DFT results

| crystal | space group | case | theory | remark | result |
|---|---|---|---|---|---|
| cubic Sc2O3 | Ia-3 | N on O's site next to Zr on Sc's site, in its lowest form at each charge | r²SCAN | not checked against measurements | lowest principal elastic dipole moment at charge 0 (positive sign: defect expands the lattice) 3.4 eV; second-largest principal component of the elastic dipole tensor for charge state 0 (positive if the defect expands the lattice) 4.1 eV; largest principal value of the elastic dipole tensor in charge state 0 (positive for lattice expansion) 5.4 eV |
| zircon (ZrSiO4) | - | lanthanum–nitrogen complex (LaZr–NO), charge-state-specific ground-state geometry | r²SCAN | the pair may not be bound; the supercell may bias an open shell's anisotropy; not checked against measurements | min eig(Pij), elastic dipole tensor, q = -1, EF − E_VBM = 0 (positive for expansion) 25.4 eV; second-largest principal value of the elastic dipole tensor Pij at q = -1 with the Fermi level at the valence band edge (positive sign for expansion) 27.3 eV; elastic dipole tensor, max. principal value (q = -1, EF at VBM, > 0 for expansion) 30.0 eV |